Computed values

wurtzite AlN with Ca on 8.33% of the cation sites and Zr on 8.33% of the cation sites, (0001) film at -3% biaxial strain, one quasi-random Al40Ca4Zr4N48 cell, lowest unconstrained path found for polarization reversal in 48 formula units by HSE06 on r2SCAN+rVV10 geometries -> computed electronic band gap (at the transition state) 3.1 eV
SnSSe(S-Sn-Se)/ZrS2 in AbC AbC stacking, SnSSe on top and its atoms listed from the bottom, site order bottom to top, uppercase = anion, coherently strained layers by HSE06 on r2SCAN+rVV10 geometries (remark: not checked against measurements) -> computed electronic band gap 1.6 eV
Zn0.67Mg0.33O (wurtzite), La content 8.33% of cation sites, compensating cation vacancies 4.17% of cation sites, σ = 0, single SQS configuration, Zn26Mg16La4O48 by HSE06 on r2SCAN+rVV10 geometries (remark: this method missed its lab check) -> computed electronic band gap (counting any defect levels) 3.4 eV
monoclinic (P21/c) HfO2 with Sr on 3.12% of the cation sites and compensating vacancies on 1.56% of the O sites, clamped to the polar phase's (001) plane at +2% biaxial strain, in its own lowest orientation, one quasi-random Hf31SrO63 cell by r²SCAN (remark: not checked against measurements) -> computed electronic band gap (counting any defect levels) 4.4 eV
P21/c ZrO2 with 12.5% of the cations replaced by Al, charge-balanced by O vacancies at 3.12% site concentration, in-plane lattice fixed to the polar phase's (001) plane at -2% biaxial strain, most stable orientation of this phase, one Zr28Al4O62 special quasirandom structure by HSE06 on r2SCAN+rVV10 geometries (remark: not checked against measurements) -> computed electronic band gap (counting any defect levels) 5.2 eV
rock-salt ZnO with 4.17% Ti substitution and 4.17% compensating cation vacancies (both per cation site), σ = 0, single SQS configuration, Zn44Ti2O48 by HSE06 on r2SCAN+rVV10 geometries (remark: this method missed its lab check) -> computed electronic band gap (counting any defect levels) 2.9 eV
HfO2 + 6.25 at.% Er (cation basis), orthorhombic Pbca, antipolar, with 1.56% of O sites empty to balance the dopant charge, in-plane lattice fixed to the polar phase's (001) plane at 0% biaxial strain, most stable orientation of this phase, one Hf30Er2O63 special quasirandom structure by r2SCAN+rVV10 (remark: not checked against measurements; 4f levels left out) -> computed electronic band gap (counting any defect levels) 4.4 eV
Zn and Hf co-doped wurtzite Al0.67Sc0.33N (4.17% and 4.17% of cation sites, respectively), fully relaxed, one Al28Sc16Hf2Zn2N48 SQS, lowest unconstrained polarization switching pathway found for 48 f.u. by HSE06 on r2SCAN+rVV10 geometries -> computed electronic band gap (at the transition state) 2.6 eV